Calculations on the β-Al0.5Ga1.5O3/β-Al1.5In0.25Ga0.25O3 heterojunction, coherently strained to (010)-oriented β-Al1.5In0.25Ga0.25O3 with a dielectric-dependent hybrid+SOC (remark: this method failed a lab check: barrier for holes) yield a valence band offset of β-Al0.5Ga1.5O3 with respect to β-Al1.5In0.25Ga0.25O3 of 0.299 eV.
Calculations on the CaZrO3/KTa0.75Nb0.25O3 heterojunction, coherently strained to (001)-oriented SrTiO3 with a dielectric-dependent hybrid+SOC yield a valence band offset of CaZrO3 with respect to KTa0.75Nb0.25O3 of -0.139 eV, a theoretical band gap of CaZrO3 of 6.229 eV and a theoretical band gap of KTa0.75Nb0.25O3 of 3.551 eV.
Calculations on β-Al1.25In0.25Ga0.5O3/β-In0.25Ga1.75O3 on β-Ga2O3(001) with a dielectric-dependent hybrid+SOC (remark: this method failed a lab check: barrier for holes) yield a valence band offset of β-Al1.25In0.25Ga0.5O3 with respect to β-In0.25Ga1.75O3 of -0.227 eV.
Calculations on the AgTa0.25Nb0.75O3/KTa0.5Nb0.5O3 heterojunction, coherently strained to (001)-oriented KTa0.5Nb0.5O3 with a dielectric-dependent hybrid+SOC yield a valence band offset of AgTa0.25Nb0.75O3 with respect to KTa0.5Nb0.5O3 of 0.683 eV, a theoretical band gap of AgTa0.25Nb0.75O3 of 2.385 eV and a theoretical band gap of KTa0.5Nb0.5O3 of 3.288 eV.
Calculations on the Sr0.5Pb0.5Sn0.25Ti0.75O3/SrSnO3 heterojunction, coherently strained to (001)-oriented SrSnO3 with a dielectric-dependent hybrid+SOC yield a valence band offset of Sr0.5Pb0.5Sn0.25Ti0.75O3 with respect to SrSnO3 of 1.483 eV, a theoretical band gap of Sr0.5Pb0.5Sn0.25Ti0.75O3 of 2.828 eV and a theoretical band gap of SrSnO3 of 4.281 eV.
Calculations on the KNbO3/AgTaO3 heterojunction, coherently strained to (001)-oriented SrTiO3 with a dielectric-dependent hybrid+SOC yield a valence band offset of KNbO3 with respect to AgTaO3 of -0.570 eV, a theoretical band gap of KNbO3 of 2.983 eV and a theoretical band gap of AgTaO3 of 3.285 eV.
Calculations on the Ba0.5Pb0.5HfO3/PbZr0.5Ti0.5O3 heterojunction, coherently strained to (001)-oriented PbZr0.5Ti0.5O3 with a dielectric-dependent hybrid+SOC yield a valence band offset of Ba0.5Pb0.5HfO3 with respect to PbZr0.5Ti0.5O3 of -0.408 eV, a theoretical band gap of Ba0.5Pb0.5HfO3 of 3.956 eV and a theoretical band gap of PbZr0.5Ti0.5O3 of 3.160 eV.
With HSE06+SOC, we obtain for the Ge/Hg0.0625Zn0.9375Se heterojunction, coherently strained to (110)-oriented GaAs a valence band offset of Ge with respect to Hg0.0625Zn0.9375Se of 1.396 eV, a theoretical band gap of Ge of 0.711 eV and a theoretical band gap of Hg0.0625Zn0.9375Se of 2.078 eV.
Calculations on the SrZrO3/KTaO3 heterojunction, coherently strained to (001)-oriented CaZrO3 with a dielectric-dependent hybrid+SOC yield a valence band offset of SrZrO3 with respect to KTaO3 of -0.320 eV, a theoretical band gap of SrZrO3 of 5.867 eV and a theoretical band gap of KTaO3 of 3.732 eV.
Calculations on the In0.25Al0.75N/GaN heterojunction, coherently strained to (10−10)-oriented GaN with HSE06+SOC (remark: this method failed a lab check: barrier for holes) yield a valence band offset of In0.25Al0.75N with respect to GaN of -0.286 eV.
With HSE06+SOC, we obtain for the In0.0625Al0.9375N/Al0.1875Ga0.8125N heterojunction, coherently strained to (0001)-oriented AlN (remark: this method failed a lab check: barrier for holes) a valence band offset of In0.0625Al0.9375N with respect to Al0.1875Ga0.8125N of -0.549 eV.
With HSE06+SOC, we obtain for the Al0.4375Ga0.5625As/MgS heterojunction, coherently strained to (110)-oriented GaAs a valence band offset of Al0.4375Ga0.5625As with respect to MgS of 2.566 eV, a theoretical band gap of Al0.4375Ga0.5625As of 1.921 eV and a theoretical band gap of MgS of 4.532 eV.